DFT (r2SCAN) predicts that an In atom (bonded to 5 O; to 6 O without the defect; 2.65 Å from the defect) at an O vacancy (charge +2; the missing O was bonded to 3 In and 1 Zn; nearest metals In at 2.4 Å, In at 2.6 Å, Zn at 2.8 Å, In at 3.2 Å and Zn at 3.3 Å) in amorphous InGaZnO4 with a low mass density of 5.24 g cm⁻³ (remark: such values missed their lab check, which had only other elements; a learned potential made the glass; includes a lasting rearrangement of the glass) has a C_Q(¹¹⁵In) of 329 MHz and a quadrupolar asymmetry of 0.58.